| Formula | Symmetry | Theory | Average volume per atom [Å3/atom] |
|---|---|---|---|
| Cd4OS3 | Pm-3m | RPBE | 20 |